Calculated properties

r²SCAN run on Y2TaMnSi2 in P-4m2, #115 finished: field gradient Vzz (Mn) = 4.36 ×10²¹ V/m², field gradient's asymmetry (Mn) = 0.00, quadrupole coupling size (Mn) = 34.8 MHz, highest NQR line (Mn) = 10.4 MHz, field gradient Vzz (Si) = -1.63 ×10²¹ V/m², field gradient's asymmetry (Si) = 0.66
r²SCAN+rVV10 run on RbLiCeBr6 in P-31c, #163 finished: field gradient Vzz (Rb) = -1.23 ×10²¹ V/m², field gradient's asymmetry (Rb) = 0.00, quadrupole coupling size (Rb) = 3.98 MHz, highest NQR line (Rb) = 1.99 MHz, field gradient Vzz (Li) = -0.01 ×10²¹ V/m², field gradient's asymmetry (Li) = 0.00
r²SCAN run on La2NiRh3Sb4 in P-4m2, #115 finished: field gradient Vzz (La) = 2.36 ×10²¹ V/m², field gradient's asymmetry (La) = 0.80, quadrupole coupling size (La) = 11.8 MHz, highest NQR line (La) = 2.35 MHz, field gradient Vzz (Ni) = -0.27 ×10²¹ V/m², field gradient's asymmetry (Ni) = 0.00
r²SCAN run on K2Os3NbO12 in C2, #5 finished: field gradient Vzz (K) = -0.86 ×10²¹ V/m², field gradient's asymmetry (K) = 0.83, quadrupole coupling size (K) = 1.25 MHz, highest NQR line (K) = 0.694 MHz, field gradient Vzz (Nb) = -4.10 ×10²¹ V/m², field gradient's asymmetry (Nb) = 0.97
r²SCAN run on Y3IrPtIn3 in P-6, #174 finished: field gradient Vzz (Y) = 7.59 ×10²¹ V/m², field gradient's asymmetry (Y) = 0.08, field gradient Vzz (In) = -10.2 ×10²¹ V/m², field gradient's asymmetry (In) = 0.62, quadrupole coupling size (In) = 190 MHz, highest NQR line (In) = 30.6 MHz
r²SCAN run on Ba8Au2InN in Cmmm, #65 finished: field gradient Vzz (In) = -13.4 ×10²¹ V/m², field gradient's asymmetry (In) = 0.17, quadrupole coupling size (In) = 249 MHz, highest NQR line (In) = 41.4 MHz, field gradient Vzz (N) = 0.46 ×10²¹ V/m², field gradient's asymmetry (N) = 0.78
r²SCAN run on LaRhSe in P3m1, #156 finished: field gradient Vzz (La) = 0.90 ×10²¹ V/m², field gradient's asymmetry (La) = 0.00, quadrupole coupling size (La) = 4.49 MHz, highest NQR line (La) = 0.961 MHz, field gradient Vzz (Rh) = 16.8 ×10²¹ V/m², field gradient's asymmetry (Rh) = 0.00
r²SCAN run on K2RhAgH6 in P-3m1, #164 finished: field gradient Vzz (Ag) = -20.9 ×10²¹ V/m², field gradient's asymmetry (Ag) = 0.00, field gradient Vzz (H) = 0.96 ×10²¹ V/m², field gradient's asymmetry (H) = 0.07, quadrupole coupling size (H) = 0.067 MHz, highest NQR line (H) = 0.051 MHz
r²SCAN run on CrCoNi6 in Amm2, #38 finished: field gradient Vzz (Cr) = -0.35 ×10²¹ V/m², field gradient's asymmetry (Cr) = 0.24, quadrupole coupling size (Cr) = 1.29 MHz, highest NQR line (Cr) = 0.649 MHz, field gradient Vzz (Co) = 3.06 ×10²¹ V/m², field gradient's asymmetry (Co) = 0.09
r²SCAN run on Cs2Na(CO3)2 in R-3m, #166 finished: field gradient Vzz (Cs) = 8.64 ×10²¹ V/m², field gradient's asymmetry (Cs) = 0.00, quadrupole coupling size (Cs) = 0.716 MHz, highest NQR line (Cs) = 0.153 MHz, field gradient Vzz (Na) = 0.89 ×10²¹ V/m², field gradient's asymmetry (Na) = 0.00
r²SCAN run on auerbakhite (Tl2MnAs2S5) finished: field gradient Vzz (Mn) = -2.12 ×10²¹ V/m², field gradient's asymmetry (Mn) = 0.71, quadrupole coupling size (Mn) = 16.9 MHz, highest NQR line (Mn) = 4.69 MHz, field gradient Vzz (As) = -19.2 ×10²¹ V/m², field gradient's asymmetry (As) = 0.26
r²SCAN+U+rVV10 run on CuBr2·4H2O in P21/c finished: field gradient Vzz (Cu) = -12.9 ×10²¹ V/m², field gradient's asymmetry (Cu) = 0.25, quadrupole coupling size (Cu) = 68.5 MHz, highest NQR line (Cu) = 34.6 MHz, field gradient Vzz (Br) = 23.0 ×10²¹ V/m², field gradient's asymmetry (Br) = 0.57